Calculated properties

We ran PET-OMat-S (machine-learned potential) on neutral C in an interstitial position in face-centered cubic Ir (27-atom simulation cell, with respect to the elemental phases) and found that its formation energy E_f is 2.26 eV.
We ran r2SCAN on substitutional Pt on the Ru site in B2 RuAl in Pm-3m, No. 221 (1 in every 16 substituted) (remark: doubtful) and found that its electronic DOS in a window of about ±0.4 eV centered on the Fermi energy is 0.637 states/eV per atom.